First-principles data

V$_2$TlSbO$_8$ [#62] by HSE06 -> heat of formation -1.95 eV atom⁻¹
NaGeTaO$_5$ [#15] by HSE06 -> heat of formation -2.38 eV atom⁻¹
Ca$_8$Ge$_7$SbO$_{24}$ [#2] by r2SCANh -> heat of formation -2.42 eV atom⁻¹
AlFeMn [#62] by r²SCAN -> heat of formation -0.21 eV atom⁻¹
Sm$_2$C$_2$Te [#12] by HSE06 -> heat of formation -0.87 eV atom⁻¹
RuYO$_4$ [#7] by r²SCAN -> heat of formation -2.24 eV atom⁻¹
Au$_3$Rb$_3$I$_8$ [#15] by r2SCAN+rVV10 -> heat of formation -0.79 eV atom⁻¹
Nb16F [P4/mmm], no spin by r²SCAN -> heat of formation -0.13 eV atom⁻¹
Ag$_2$Gd [#139] by r²SCAN -> heat of formation -0.25 eV atom⁻¹
Os2BeGa [Fm-3m], no spin by r²SCAN -> heat of formation 0.10 eV atom⁻¹
Al$_2$Te$_3$ [#167] by r2SCAN+rVV10 -> heat of formation -0.43 eV atom⁻¹; vs observed: Al2Te3 (phase not stated): formation enthalpy = -78 kcal/mol (298 K, combustion microbomb calorimetry)
Mg3BN3 [P63cm] by r²SCAN -> heat of formation -1.04 eV atom⁻¹
Al$_2$NiYb [#63] by r²SCAN -> heat of formation -0.59 eV atom⁻¹
CaAl2Si2-type Cd$_2$BaAs$_2$ [#164] by r2SCANh -> heat of formation -0.84 eV atom⁻¹
Ga$_4$HgSb$_4$Te [#160] by r²SCAN -> heat of formation -0.22 eV atom⁻¹
In$_3$PTe$_2$Se [#31] by r2SCAN+rVV10 -> heat of formation -0.44 eV atom⁻¹